Simulation summary

a dangling bond on a Si atom with two Si-Ge bonds and one Si-O bond near the interface of a HfO2/SiO2 gate stack on Si0.75Ge0.25(001) pseudomorphically strained to Si (0.4 Å into the Si0.75Ge0.25 from interface 4, the lower (001) face of Si0.75Ge0.25 against SiO2, total charge 0, reaction: among the atoms of Si-Cl + H2O, a step that breaks Si-Cl and forms Si-O, Hf-Cl and Cl-H) was studied in HISS (remark: one path at one site in one model; the reactants have a lower arrangement; not checked against measurements), where its energy of the initial state relative to the neutral passivated site alone and H2O in the gas equals 0.37 eV. Within HISS, a Si dangling bond (backed by two Si and one Ge, a centre of the Pb family) near the interface of SiO2 on strained Si0.75Ge0.25(001), lattice-matched in-plane to Si (0.9 Å into the Si0.75Ge0.25 from interface 1, total charge 0, reaction: Si-H + H2O → Si-OH + H2) (remark: one path at one site in one model; an end point may not be fully relaxed; the reactants have a lower arrangement; not checked against measurements) is found to have an energy of the initial state relative to the neutral passivated site alone and H2O in the gas of 0.17 eV. Within DFT-r2SCAN, an undercoordinated Si atom with three C neighbours near the interface of 4H-SiC/SiO2 on the polar faces of the 4H-SiC (0.8 Å into the 4H-SiC from interface 1, the Si face, (0001), of 4H-SiC against SiO2, total charge 0, reaction: Si-H + H2O → Si-OH + H2) (remark: one path at one site in one model; not checked against measurements) is found to have an energy of the initial state relative to the neutral passivated site alone and H2O in the gas of -0.41 eV, an energy of the transition state relative to the neutral passivated site alone and H2O in the gas of 1.51 eV and an energy of the final state relative to the neutral passivated site alone and H2O in the gas of -0.49 eV. Within RPBE, a threefold-coordinated Si atom (O_3≡Si•) near the interface of SiO2 on Si(001) (model 2) (2.6 Å into the amorphous SiO2 from interface 1, total charge 0, reaction: Si-H + H2O → Si-OH + H2) (remark: one path at one site in one model; not checked against measurements) is found to have an energy of the initial state relative to the neutral passivated site alone and H2O in the gas of 0.09 eV and an energy of the transition state relative to the neutral passivated site alone and H2O in the gas of 2.24 eV. Within DFT-HSE06, a trivalent silicon defect bonded to three Si atoms near the interface of HfO2/SiO2 on Si(001) (0.6 Å into the Si from interface 4, the lower (001) face of Si against SiO2, total charge 0, reaction: Si-H + H2O → Si-OH + H2) (remark: one path at one site in one model; an end point may not be fully relaxed; the path dips below its start; not checked against measurements) is found to have an energy of the initial state relative to the neutral passivated site alone and H2O in the gas of 0.43 eV.